DFT results

MACE-MPA-0 (machine-learned potential) run on YPtBi (R3m), neutral Pt-on-Y antisite, under -1.5% of biaxial strain in the (111) plane, 24-atom cell, from the pure elements finished: defect formation enthalpy ΔHf = 3.63 eV
PBE+D3(BJ) run on α-Bi2SeO5, neutral missing O atom (v_O) (site 4 of 6), 32-atom cell, from the pure elements finished: defect formation enthalpy ΔHf = 2.56 eV
PET-OMAD-S+D3(BJ) (machine-learned potential) run on SnZnSe2 (R3m), neutral Zn-on-Sn antisite, 28-atom cell, from the pure elements finished: defect formation enthalpy ΔHf = 0.37 eV
GGA-PBE run on scheelite SrWO4, neutral missing O atom (v_O), 24-atom cell, from the pure elements finished: defect formation enthalpy ΔHf = 5.38 eV
LDA run on Zn2SSe (P3m1), neutral missing Zn atom (v_Zn) (next to 1 S and 3 Se), 36-atom cell, from the pure elements (remark: doubtful: it includes the strain energy of another functional's geometry) finished: defect formation enthalpy ΔHf = 3.40 eV
PET-OMAD-S (machine-learned potential) run on TaNbCN (P3m1), neutral missing Nb atom (v_Nb), 36-atom cell, from the pure elements finished: defect formation enthalpy ΔHf = 4.76 eV
GGA-PBE run on Hf3CN2 (I4/mmm), neutral missing Hf atom (v_Hf) (next to 4 C and 2 N), 30-atom cell, from the pure elements finished: defect formation enthalpy ΔHf = 5.21 eV
rev-vdW-DF2 run on FeI2 (P-3m1), neutral Fe vacancy, 24-atom cell, I-rich finished: defect formation enthalpy ΔHf = -1.17 eV
r²SCAN run on Mg3ZnO4 (Cmmm), neutral missing Mg atom (v_Mg) (site 1 of 2), 32-atom cell, from the pure elements (remark: doubtful: it includes the strain energy of another functional's geometry) finished: defect formation enthalpy ΔHf = 8.69 eV
GGA-PBEsol run on Ga2CS (R3m), neutral interstitial H (H_i), 28-atom cell, from the pure elements finished: defect formation enthalpy ΔHf = 0.67 eV
GGA-PBEsol run on Yb (Fm-3m), neutral interstitial H (H_i), 27-atom cell, from the pure elements finished: defect formation enthalpy ΔHf = -0.77 eV
GGA-PBEsol run on Li2FeCl4 (Cmmm), neutral missing Li atom (v_Li), 28-atom cell, from the pure elements finished: defect formation enthalpy ΔHf = 2.23 eV